DFT results

| formula | space group | functional | result |
|---|---|---|---|
| C13H23N3O3 | #1 | r²SCAN+rVV10 | electrons per atom (filled shells, N 2p) 3.6; band centre from the valence band top (filled shells, N 2p) -4.84 eV |
| NaLiInF5 | C2/c | r2SCAN | electrons per atom (filled shells, In 5s) 0.4; band centre from the valence band top (filled shells, In 5s) -3.83 eV; electrons per atom (filled shells, In 5p) 0.5; band centre from the valence band top (filled shells, In 5p) -2.14 eV; electrons per atom (filled shells, F 2p) 5.7; band centre from the valence band top (filled shells, F 2p) -1.06 eV |